Calculated properties

1. Sn3MoS8 (space group R-3m, rhombohedral): PET-MAD-S 1.6 (machine-learned potential) formation energy -0.53 eV/atom
2. ordered PbZr0.5Ti0.5O3 (space group P4mm, tetragonal): SCAN (remark: doubtful: it includes the strain energy of another functional's geometry) formation energy -2.66 eV/atom